Calculated properties

Crystal & Symmetry & Case & Theory & Remark & Result \\
\hline
NH$_{2}$/OH/NH-terminated amorphous Si$_{2}$N$_{2}$O (1.7, 3.4 and 3.4 groups/nm², respectively) & - & reaction N-H* + Hf(NEtMe)4 → N-Hf(NEtMe)3* + HNEtMe (Hf(NEtMe)4 = tetrakis(ethylmethylamido)hafnium), 1.18 nm² slab cell, gas phase at 10 Pa & transition-state theory on ωB97M-V//r²SCAN+rVV10 & r2SCAN+rVV10 missed its lab check on sticking probabilities; crowded by its periodic images; its edge-sharing tetrahedra may be unusually reactive; one patch of a glass that a learned potential made; the slab has a lower form; with estimated vibrations & log10 of the site-normalised net rate (s⁻¹) at 150 °C, parallel reactions not considered 0.8; log10 of the site-normalised net rate (s⁻¹) at 250 °C, parallel reactions not considered -1.3; log10 of the site-normalised net rate (s⁻¹) at 350 °C, parallel reactions not considered -2.6; log10 of the site-normalised net rate (s⁻¹) at 450 °C, parallel reactions not considered -3.6 \\
hydrogen interstitial in the subsurface region of Cu(111) & - & 2.0 H/nm², most stable site at a depth of 2.15–4.3 Å & rev-vdW-DF2 & - & largest host-lattice atomic displacement u$_{max}$ 0.06 Å; host deformation energy 0.07 eV \\
monoclinic IGZO & P2/m & magnesium incorporated on the zinc sublattice complexed with a native oxygen interstitial, Ga and Zn arranged in rows, +1 charge state, total spin 1/2, symmetry close to Cs & DD-PBE0 on HSE06 geometries & - & combined contribution of all gallium atoms to the net spin magnetisation 0.00 electrons; combined contribution of all indium atoms to the net spin magnetisation -0.01 electrons; combined contribution of all magnesium atoms to the net spin magnetisation 0.00 electrons; combined contribution of all oxygen atoms to the net spin magnetisation 1.01 electrons; combined contribution of all zinc atoms to the net spin magnetisation 0.00 electrons \\
surface-hydroxylated α-Al$_{2}$O$_{3}$(0001) with bridge-bonded OH at an areal density of 15.3 nm⁻² & - & band of the bend of OH bonded to two Al (mixed with the bend of OH bonded to two Al and Hf; the lower in wavenumber of 2 such; one mode per cell) at the reacting site after the step O-H* + HfCl4 → O-HfCl3* + HCl, computational cell 1.4 nm² in area & rev-vdW-DF2 & not checked against measurements; the product may have lower forms & IR intensity per cell with the field normal to the surface 15 km/mol \\
T-phase (P42/nmc) ZrO$_{2}$ (112) film with 12 layers of metal ions and vacuum on both sides & - & 3.6 x 3.6 x 5.2 Å reference cell for hkl, uncovered surfaces & r²SCAN+rVV10 & not checked against measurements & mean bond distance from surface O to its 2 nearest-neighbor cations 2.04 Å; average Bader charge on surface O atoms bonded to 2 cations -1.26 e; mean bond distance from surface O to its 3 nearest-neighbor cations 2.13 Å; average Bader charge on surface O atoms bonded to 3 cations -1.32 e \\
substitutional chlorine impurity (Cl_O) in amorphous Ga$_{2}$O$_{3}$ & - & at an O site with original Ga–O bond lengths of 1.81, 1.89 and 1.90 Å, E$_{F}$ at the CBM, referenced to ½Cl$_{2}$ and ½O$_{2}$ & HSE & a learned potential made the glass; not checked against measurements; one site in one model & charged-state formation energy (q = +1) 3.46 eV \\
O vacancy near the interface of the (001) face of monoclinic HfO$_{2}$ on amorphous SiO$_{2}$ & - & 0.5 Å into the monoclinic HfO2 from interface 2, at a site bonded to 2 Hf + 1 Si & HISS & one site in one model; the same calculation in HSE06 missed its lab check & disproportionation energy U_eff for 2 D^q → D^(q+1) + D^(q−1), q = -1 0.61 eV \\
HfZrO4 & Pc & Cu on Hf's site, polar orthorhombic phase, Hf and Zr in alternate (001) planes, charge -1, spin 1, about C1 symmetry, nucleus: Zr with 7 O at 2.04 to 2.28 Å, 3.5 Å from the atom with the most spin & DD-PBE0 on HSE06 geometries & - & Voronoi spin population of the atom 0.004 electrons \\
aqueous cleavage of the Ga-O bond of Ga(OH)2(H2O)-OIn(OH)2(H2O) (a cluster model of an oxide of In, Ga, Zn or Sn, such as IGZO or ITO) by oxalic acid & - & 3 additional explicit water molecules, 1 M etchant, pathway in which the metal first binds the incoming group & r²SCAN-D4/SMD//B3LYP-D4 & this method missed its lab check; includes the metal's uptake of water; the metal may hold too few waters; forms with a further bridge, which can be much lower, were left out & relative Gibbs energy of the post-reaction complex (25 °C, separated reactants as zero) -37.2 kJ/mol \\
Mo(110) with one threefold-site O atom per two top-layer Mo atoms (2×1 periodicity) & - & N atom (in C6H18HfN3; bonded to 2 C and Hf; one of 2 alike) of reacted Hf(NMe2)4 (split into C6H18HfN3 (on Mo and O) and C2H6N (on Mo)), adsorbed at a surface density of 0.89 × 10¹⁴ per cm² & r²SCAN+rVV10 & other products may be lower & d(N–C) 1.45 Å; d(N–Hf) 2.04 Å; z coordinate relative to the highest non-hydrogen atom of the slab without adsorbate 3.1 Å \\
α-cristobalite SiO$_{2}$(101) surface with 4.9 single silanol groups per nm² & - & band of the Hf-O stretch of OH bonded to Hf (one mode per cell) at the reacting site after the step O-HfCl3* + H2O → O-HfCl2(OH)* + HCl (earlier: HfCl4 binds at O-H and loses Cl as HCl), computational cell 1.6 nm² in area & rev-vdW-DF2 & such values missed their lab check in r2SCAN+rVV10; the product may have lower forms; less sure, as it couples to atoms that were held & harm. freq. 561 cm⁻¹ \\
2×1-reconstructed Si(100) slab with both atoms of every dimer singly H-terminated & - & surface Si atom (bonded to H and 2 Si, and to O of the adsorbate; 0.1 Å above the adsorbate-free surface's top heavy atom; one of 2 alike) beside reacted N2O (split into N2 (with no bond to the surface) and O (on Si)), adsorbed at a surface density of 0.85 × 10¹⁴ per cm² & r²SCAN ΔSCF on r²SCAN+rVV10 geometries & other products may be lower & Si 2p3/2 core-level binding energy (CLBE, from the surface's pre-adsorption vacuum level, aligned to one measured peak) 105.04 eV; ΔE$_{B}$(Si 2p3/2) relative to the substrate line 1.19 eV; Si 2p3/2 XPS shift due to initial-state effects, measured from the substrate's own peak 0.53 eV; Si 2p3/2 core-level shift from the substrate line (final-state part only) 0.66 eV \\
BCl$_{3}$ on GaN(0001) with 75% of top Ga sites capped by NH$_{2}$ and 25% by NH$_{3}$ & - & undissociated, 0.95 molecules/nm² & r²SCAN+rVV10 & the slab has an unscreened polarization field & Bader net charge on the adsorbed molecule or its fragments -0.06 e; vacuum level shift ΔE$_{vac}$ due to adsorption 1.47 eV \\
the reaction Ru(PhEt)(chd)* → Ru(PhEt)* + chd* on Ru(0001) & - & PhEt: ethylbenzene, chd: 1,3-cyclohexadiene & harmonic transition-state theory on r²SCAN+rVV10//rev-vdW-DF2 & the same calculation in rev-vdW-DF2 missed its lab check on barriers; the path may rise further; only an estimate, as no saddle converged & decadic logarithm of the forward rate coefficient in s⁻¹ at 200 °C -5.0; decadic logarithm of the forward rate coefficient in s⁻¹ at 300 °C -1.8; decadic logarithm of the forward rate coefficient in s⁻¹ at 400 °C 0.5; log10 of the site-normalized backward rate constant in s⁻¹ at unit coverages, 300 °C -23.3; log10 of the reactive uptake coefficient per gas-surface collision at T = 300 °C 0.0 \\
gas-phase reaction ZnH2 → Zn + H2 & - & - & PBE0-D3(BJ) & not checked against measurements & single-step enthalpy barrier at 298 K 312.2 kJ/mol; Δ‡S (one step, 298 K, 1 bar) 21 J/(mol K) \\
aqueous reaction with reactants HBr and Te(GeH$_{3}$)(GeH$_{2}$OH) and products TeH(GeH$_{3}$) and GeH$_{2}$Br(OH) & - & 1 M in pure H2O, no dissociation, no explicit solvent waters & PBE0-D3(BJ)/SMD//B3LYP-D4 & checked against only a few measurements & Gibbs free energy of reaction at 25 °C -23.8 kJ/mol \\
cubic magnesium oxide & Fm$\bar{3}$m & boron incorporated on the magnesium sublattice & G0W0@r²SCAN + r²SCAN relaxation energies & the host's gap may be too narrow; not converged with the cell's size; not checked against measurements & transition level ε(+/0) measured from the VBM 6.60 eV; transition level ε(0/-) measured from the VBM 7.00 eV \\
amorphous GaZnO_x (Ga/Zn = 1/2) & - & O vacancy holding one H (charge 0; as H on metal; the missing O was bonded to 2 Ga and 2 Zn; nearest metals Ga at 1.8 Å, Zn at 2.6 Å, Zn at 2.8 Å, Zn at 3.3 Å and Ga at 3.4 Å) & HSE & not checked against measurements; a learned potential made the glass & E(q) − [E(q+1) + E(q−1)]/2 (positive means charge state q is never stable) 1.07 eV \\
an isolated pair of neutral Ti and Cd atoms & - & lowest electronic state found, classical scattering by the repulsive part of the potential, Ti striking Cd at rest, by laboratory energy & scalar-relativistic r²SCAN & not checked against measurements & S$_{n}$ at 143 eV 256 eV Å²; S$_{n}$ at 428 eV 462 eV Å²; S$_{n}$ at 1426 eV 833 eV Å²; S$_{n}$ at 4277 eV 1290 eV Å² \\
H-covered Ge(001)-2×1 & - & band of the bend of GeH bonded to two Ge (the higher in wavenumber of 2 such; one mode per cell) at the reacting site after the step H* + H* → H2(g) (with both atoms from the first of two neighbouring top atoms that aren't dimerised (GeH-H and GeH-H); each site atom also has an outer H), 2.6 nm² cell & rev-vdW-DF2 & the product may have lower forms & harm. freq. 533 cm⁻¹ \\
slab model of the monoclinic HfO$_{2}$ (001) surface (P21/c, free-standing, 6 cation layers) & - & 1 NH$_{3}$(ads) per side per cell, cell area 26 Å² & LDA on r²SCAN+rVV10 geometries & not checked against measurements & surface energy per unit area (mean of both faces, relative to the crystal and free NH3 at 0 K) 0.72 J m-2; relative energy (references: bulk monoclinic P21/c and free NH$_{3}$, 0 K) 196.3 meV per cation; E$_{ads}$ per NH$_{3}$ on the clean slab (negative if exothermic) -2.094 eV \\
B2 nickel monoaluminide & - & platinum incorporated on the aluminum sublattice & RPBE & not checked against measurements & relaxation volume ΔV$_{rel}$ 2.9 Å^3; slope of the defect formation energy versus biaxial strain in the (001) plane (tensile positive) -19 meV/%; slope of defect formation energy vs. axial tensile strain, uniaxial stress in the [100] direction -6 meV/% \\
bixbyite indium oxide & Ia$\bar{3}$ & vacant indium site, In site with 6 O ligands, mean bond length 2.19 Å, net spin moment 3 μB when the charge is +2 and 2 μB when it is +1 & HSE06 + one-dimensional multiphonon theory & the same atoms are lower as another defect; the spin is unsure; the host also self-traps holes; the repulsion is overstated; such values missed their lab check badly, and real capture can be far faster & direct non-radiative multiphonon capture cross-section for holes at 300 K, defect initially in charge state +1 6.5e-22 cm²; direct non-radiative multiphonon capture cross-section for holes at 150 K, defect initially in charge state +1 7.9e-24 cm²; direct non-radiative multiphonon capture cross-section for holes at 450 K, defect initially in charge state +1 5.2e-21 cm²; C$_{p}$ (300 K, direct multiphonon capture, defect charge q = +1 before capture) 3.4e-15 cm³/s; thermal activation energy of σ$_{p}$ near 300 K, hole capture by the defect in charge state +1 0.14 eV \\
CuAl2 & I4/mcm & O migration by the interstitial mechanism, in the fastest direction, along [001], under 1 bar of O2, as if the solution stayed dilute and no compound formed & r²SCAN+rVV10 + harmonic transition-state theory on rescaled r²SCAN geometries and vibrations & not checked against measurements; beyond the dilute limit, so only a formal value & log₁₀[Φ/(atoms m⁻¹ s⁻¹)] at 100 °C 54.3; log₁₀[Φ/(atoms m⁻¹ s⁻¹)] at 400 °C 38.0; log₁₀[Φ/(atoms m⁻¹ s⁻¹)] at 800 °C 30.5 \\